DFT results

[r²SCAN] monoclinic copper pyrovanadate in C2/c: electron density-of-states effective mass = 3.6 m_e, conduction-band effective DOS at 300 K = 1.7e+20 per cm³, energy separation to the next conduction band of the same spin = 0.18 eV, effective mass (holes) = 1.7 m_e, m_dh* = 2.2 m_e, valence band effective density of states N_v at 300 K = 8e+19 per cm³
[r²SCAN] orthorhombic Bi3TlO4Br2 in Amm2: electron density-of-states effective mass = 0.41 m_e, conduction-band effective DOS at 300 K = 6.7e+18 per cm³, energy of the next conduction band above the lowest one = 0.75 eV, effective mass (holes) = 1.9 m_e, m_dh* = 3.7 m_e, valence band effective density of states N_v at 300 K = 1.8e+20 per cm³
[r²SCAN] monoclinic BeLi4O3 in Cc: electron density-of-states effective mass = 0.66 m_e, conduction-band effective DOS at 300 K = 1.3e+19 per cm³, energy of the next conduction band above the lowest one = 0.90 eV, effective mass (holes) = 8.1 m_e, m_dh* = 17 m_e, valence band effective density of states N_v at 300 K = 1.8e+21 per cm³
[r²SCAN+rVV10] orthorhombic Sn2SrTe3 in Immm: electron density-of-states effective mass = 0.73 m_e, conduction-band effective DOS at 300 K = 1.6e+19 per cm³, energy of the next conduction band above the lowest one = 0.14 eV, effective mass (holes) = 0.16 m_e, m_dh* = 0.29 m_e, valence band effective density of states N_v at 300 K = 3.9e+18 per cm³
[r²SCAN+U] CuNi2Ti3(PO4)6 in P1: electron density-of-states effective mass = 12 m_e, conduction-band effective DOS at 300 K = 1e+21 per cm³, energy separation to the next conduction band of the same spin = 0.39 eV, m_dh* = 14 m_e, valence band effective density of states N_v at 300 K = 1.4e+21 per cm³, separation of the two highest valence bands in the VBM spin channel = 0.64 eV
[r²SCAN+rVV10] WMoTeSe3 in P3m1: electron density-of-states effective mass = 2.0 m_e, conduction-band effective DOS at 300 K = 7.3e+19 per cm³, energy of the next conduction band above the lowest one = 0.00 eV, effective mass (holes) = 0.91 m_e, m_dh* = 1.8 m_e, valence band effective density of states N_v at 300 K = 5.9e+19 per cm³
[r²SCAN+rVV10] monoclinic C2H12GaN2O11P3 in Cc: electron density-of-states effective mass = 0.81 m_e, conduction-band effective DOS at 300 K = 1.8e+19 per cm³, energy of the next conduction band above the lowest one = 1.08 eV, effective mass (holes) = 13 m_e, m_dh* = 13 m_e, valence band effective density of states N_v at 300 K = 1.2e+21 per cm³
[r²SCAN] rhombohedral Al3NaFr2F12 in R-3m: electron density-of-states effective mass = 0.45 m_e, conduction-band effective DOS at 300 K = 7.6e+18 per cm³, energy of the next conduction band above the lowest one = 2.30 eV, effective mass (holes) = 19 m_e, m_dh* = 28 m_e, valence band effective density of states N_v at 300 K = 3.6e+21 per cm³
[r²SCAN] RuOsTe4 in P2/m: electron density-of-states effective mass = 1.5 m_e, conduction-band effective DOS at 300 K = 4.5e+19 per cm³, energy of the next conduction band above the lowest one = 0.15 eV, effective mass (holes) = 0.47 m_e, m_dh* = 0.74 m_e, valence band effective density of states N_v at 300 K = 1.6e+19 per cm³
[r²SCAN+rVV10] AsPS4 in P-1: electron density-of-states effective mass = 4.0 m_e, conduction-band effective DOS at 300 K = 2e+20 per cm³, energy of the next conduction band above the lowest one = 0.00 eV, effective mass (holes) = 5.4 m_e, m_dh* = 6.1 m_e, valence band effective density of states N_v at 300 K = 3.8e+20 per cm³
[r²SCAN+rVV10] Ca2PbGeCl8 in P2/m: electron density-of-states effective mass = 1.4 m_e, conduction-band effective DOS at 300 K = 4.2e+19 per cm³, energy of the next conduction band above the lowest one = 0.39 eV, effective mass (holes) = 1.9 m_e, m_dh* = 3.1 m_e, valence band effective density of states N_v at 300 K = 1.3e+20 per cm³
[r²SCAN+rVV10] monoclinic In5KBr6 in C2/m: electron density-of-states effective mass = 0.71 m_e, conduction-band effective DOS at 300 K = 1.5e+19 per cm³, energy of the next conduction band above the lowest one = 0.80 eV, effective mass (holes) = 0.54 m_e, m_dh* = 1.1 m_e, valence band effective density of states N_v at 300 K = 3e+19 per cm³
[r²SCAN+U] orthorhombic VIn2O5 in Cmcm: electron density-of-states effective mass = 5.6 m_e, conduction-band effective DOS at 300 K = 3.4e+20 per cm³, energy separation to the next conduction band of the same spin = 0.00 eV, effective mass (holes) = 13 m_e, m_dh* = 16 m_e, valence band effective density of states N_v at 300 K = 1.5e+21 per cm³
[r²SCAN] rhombohedral PbK4F6 in R-3c: electron density-of-states effective mass = 7.5 m_e, conduction-band effective DOS at 300 K = 5.1e+20 per cm³, energy of the next conduction band above the lowest one = 0.00 eV, effective mass (holes) = 7.6 m_e, m_dh* = 9.2 m_e, valence band effective density of states N_v at 300 K = 7e+20 per cm³
[r²SCAN+U] tetragonal SnNiLi2O4 in I-4m2: electron density-of-states effective mass = 0.43 m_e, conduction-band effective DOS at 300 K = 7.1e+18 per cm³, energy separation to the next conduction band of the same spin = 1.53 eV, effective mass (holes) = 1.5 m_e, m_dh* = 3.5 m_e, valence band effective density of states N_v at 300 K = 1.6e+20 per cm³
[r²SCAN] monoclinic Na5Ca2AlP4O16 in Cc: electron density-of-states effective mass = 0.52 m_e, conduction-band effective DOS at 300 K = 9.4e+18 per cm³, energy of the next conduction band above the lowest one = 1.56 eV, effective mass (holes) = 8.0 m_e, m_dh* = 5.8 m_e, valence band effective density of states N_v at 300 K = 3.5e+20 per cm³